Formula & System & Theory & Remark & Adsorption energy, negative when adsorption is favourable [eV] \\
\hline
TiI4 adsorbed on Si0.5Ge0.5(100)-(2×1), with one H on each dimer atom & coverage 0.82 per nm², intact & HSE06-D3//r²SCAN+rVV10 & not checked against measurements; one random arrangement of the alloy & -0.84 \\